Simulation summary

When neutral Ge(Si) in Ge1 O8 Si2 Sn1 (space group #5) (simulation box of 24 atoms) is calculated with PBEsol, the calculated width of the largest electronic gap close to EF is 3.208 eV and the calculated E_gap (HOMO-LUMO) is 3.208 eV.
We ran PBE on Ag(Ni) in B19′ NiTi (25% Ag-doped, under -1.5% (010) epitaxial strain) and found that its density of electronic states g(E) within roughly 0.4 eV on either side of the Fermi level is 1.118 states/eV per atom.
We ran PBE0 on neutral V(K) (10-fold site) in Cd1 K4 P2 (space group #166) (simulation box of 28 atoms) and found that its calculated E_gap (HOMO-LUMO) is 1.175 eV, its total spin magnetic moment of the cell is 1 μ_B and its maximum spin magnetic moment on a single atom is 0.109 μ_B.
We ran r2SCAN on the (110) surface plane of zinc-blende boron arsenide (10.2 Å thin film) and found that its E_vac − E_VBM is 5.35 eV.